DFT results

tetragonal ZrO2:Ce (P42/nmc, Ce at 6.25% of cations), clamped to the polar phase's (111) plane at -2% biaxial strain, in its own lowest orientation, one quasi-random Zr30Ce2O64 cell by r2SCAN+rVV10 → crystallographic density 6.213 g cm⁻³, effective frequency of the polar phonons 217 cm^-1
IrAl3 (P6_3/mmc), randomly distributed Ir vacancies, 6.2 per 100 lattice sites, or 25% of the Ir sites by DFT (PBEsol) (remark: the perfect host distorts too; many defects may have changed form on relaxing) → volumetric mass density 6.30 g cm⁻³, volume change relative to the perfect crystal with the same number of lattice sites (uncertainty at least 0.5 percentage points) -2.6 %
tetragonal (P42/nmc) Hf0.5Zr0.5O2, clamped to the polar phase's (011) plane at -3% biaxial strain, in its own lowest orientation, one quasi-random Hf16Zr16O64 cell by r2SCAN+rVV10 (remark: the tetragonal cell is distorted, and is tetragonal only on average) → crystallographic density 7.953 g cm⁻³, effective frequency of the polar phonons 338 cm^-1
scandium trialuminide (Al3Sc) (Pm-3m), H atoms randomly occupying interstitial sites, 12.0 per 100 lattice sites, begun on the site that a learned potential chose by DFT (PBEsol) (remark: the interstitials may not be on their most stable site) → volumetric mass density 3.02 g cm⁻³, volume change relative to the perfect crystal with the same number of lattice sites (uncertainty at least 0.5 percentage points) 2.6 %
ZrO2:In,Ta (12.5 and 12.5 cat%, respectively) in the monoclinic P21/c phase, stress-free, one quasi-random Zr24In4Ta4O64 cell by r2SCAN+rVV10 → crystallographic density 6.570 g cm⁻³, effective frequency of the polar phonons 340 cm^-1
polar orthorhombic (Pca21) Hf0.5Zr0.5O2 with Sm on 18.8% of the cation sites and compensating vacancies on 4.69% of the O sites, stress-free, one quasi-random Hf13Zr13Sm6O61 cell by r2SCAN+rVV10 (remark: the polar phase is strongly distorted; a more distorted form of the stress-free polar phase is lower) → crystallographic density 7.978 g cm⁻³, effective frequency of the polar phonons 262 cm^-1
ruthenium (Ru) (P6_3/mmc), Si randomly substituted for Ru, 6.2 per 100 lattice sites by DFT (PBEsol) → volumetric mass density 12.1 g cm⁻³, volume change relative to the perfect crystal with the same number of lattice sites (uncertainty at least 0.5 percentage points) -0.3 %
wurtzite-structure AlN containing 16.7 at.% magnesium and 16.7 at.% hafnium relative to total cations, (0001) film at +2% biaxial strain, one quasi-random Al32Mg8Hf8N48 cell by r2SCAN+rVV10 → crystallographic density 4.713 g cm⁻³, effective polar phonon frequency normal to the c axis 589 cm^-1, effective polar phonon frequency along c 465 cm^-1
tetragonal (P42/nmc) HfO2 with La on 6.25% of the cation sites and Ta on 6.25% of the cation sites, stress-free, one quasi-random Hf28La2Ta2O64 cell by r2SCAN+rVV10 (remark: the tetragonal cell is distorted, and is tetragonal only on average) → crystallographic density 10.220 g cm⁻³, effective frequency of the polar phonons 227 cm^-1
monoclinic (P21/c) ZrO2 with Ge on 6.25% of the cation sites, clamped to the polar phase's (001) plane at 0% biaxial strain, in its own lowest orientation, one quasi-random Zr30Ge2O64 cell by r2SCAN+rVV10 → crystallographic density 5.822 g cm⁻³, effective frequency of the polar phonons 340 cm^-1
wurtzite GaN doped with 33.3% In on the cation sites, (0001) film at -2% biaxial strain, one quasi-random Ga32In16N48 cell by r2SCAN+rVV10 → crystallographic density 6.707 g cm⁻³, effective polar phonon frequency normal to the c axis 540 cm^-1, effective polar phonon frequency along c 517 cm^-1
solid Rh2(C8H10F3N2)4 (C8H10F3N2 has SMILES CC(C)(C)c1cc(C(F)(F)F)[n-]n1), molecular crystal, space group I41/a, 2 formula units per primitive cell, an ordered model of a disordered crystal by rev-vdW-DF2 → dens. 1.726 g cm⁻³, lattice constant a 19.165 Å, lattice constant c 10.168 Å
tetragonal polymorph of HfO2 (P42/nmc) with 12.5% of its cation sites taken by Lu and 12.5% by Nb, stress-free, one quasi-random Hf24Lu4Nb4O64 cell by r2SCAN+rVV10 → crystallographic density 9.951 g cm⁻³, effective frequency of the polar phonons 218 cm^-1
wurtzite AlN doped with 16.7% Y on the cation sites, (0001) film at -2% biaxial strain, one quasi-random Al40Y8N48 cell by r2SCAN+rVV10 → crystallographic density 3.823 g cm⁻³, effective polar phonon frequency normal to the c axis 618 cm^-1, effective polar phonon frequency along c 548 cm^-1
monoclinic (P21/c) Hf0.5Zr0.5O2 with Y on 6.25% of the cation sites and compensating vacancies on 1.56% of the O sites, clamped to the polar phase's (111) plane at +3% biaxial strain, in its own lowest orientation, one quasi-random Hf15Zr15Y2O63 cell by r2SCAN+rVV10 → crystallographic density 7.892 g cm⁻³, effective frequency of the polar phonons 334 cm^-1
tetragonal (P42/nmc) ZrO2 doped with Al on 6.25% of the cation sites, with compensating vacancies on 1.56% and uncompensated vacancies on 3.12% of the O sites, stress-free, one quasi-random Zr30Al2O61 cell by r2SCAN+rVV10 → crystallographic density 5.918 g cm⁻³, effective frequency of the polar phonons 234 cm^-1
Hf0.5Zr0.5O2:Sc (6.25 cat%) in the monoclinic P21/c phase with compensating V_O on 1.56% of sites, clamped to the polar phase's (111) plane at -2% biaxial strain, in its own lowest orientation, one quasi-random Hf15Zr15Sc2O63 cell by r2SCAN+rVV10 (remark: the monoclinic phase is strongly distorted) → crystallographic density 7.781 g cm⁻³, effective frequency of the polar phonons 310 cm^-1
tetragonal ZrO2 (P42/nmc) with cation sites 3.12% occupied by Si and O sites 1.56% vacant, uncompensated, stress-free, one quasi-random Zr31SiO63 cell by r2SCAN+rVV10 → crystallographic density 6.018 g cm⁻³, effective frequency of the polar phonons 232 cm^-1
monoclinic (P21/c) Hf0.5Zr0.5O2 with Gd on 6.25% and Ga on 6.25% of cation sites and compensating vacancies on 3.12% of O sites, stress-free, one quasi-random Hf14Zr14Gd2Ga2O62 cell by r2SCAN+rVV10 → crystallographic density 7.786 g cm⁻³, effective frequency of the polar phonons 322 cm^-1
solid Ga2(NEt2)2(tBu)2Cl2, molecular crystal, space group P-1, 1 formula unit per primitive cell by rev-vdW-DF2 → dens. 1.445 g cm⁻³, lowest zone-centre optical phonon wavenumber 47 cm^-1
HfO2 in the tetragonal P42/nmc structure with Gd replacing 12.5% of the cations, charge-balanced by vacancies on 3.12% of the O sites, clamped to the polar phase's (001) plane at +2% biaxial strain, in its own lowest orientation, one quasi-random Hf28Gd4O62 cell by r2SCAN+rVV10 (remark: the tetragonal cell is distorted, and is tetragonal only on average) → crystallographic density 9.777 g cm⁻³, effective frequency of the polar phonons 269 cm^-1
polar orthorhombic (Pca21) Hf0.5Zr0.5O2 with Ti on 12.5% of the cation sites, (001) film at 0% biaxial strain, one quasi-random Hf14Zr14Ti4O64 cell by r2SCAN+rVV10 → crystallographic density 7.863 g cm⁻³, effective frequency of the polar phonons 287 cm^-1
solid Ga(iPr-amd)3, molecular crystal, space group R3, 1 formula unit per primitive cell, hypothetical packing copied from the In analogue, an ordered model of a disordered crystal by rev-vdW-DF2 → dens. 1.225 g cm⁻³, lattice constant a 15.587 Å, lattice constant c 9.536 Å, lowest zone-centre optical phonon wavenumber 53 cm^-1
polar orthorhombic (Pca21) ZrO2 with Ca on 3.12% of the cation sites and compensating vacancies on 1.56% of the O sites, (001) film at +3% biaxial strain, one quasi-random Zr31CaO63 cell by r2SCAN+rVV10 → crystallographic density 5.657 g cm⁻³, effective frequency of the polar phonons 269 cm^-1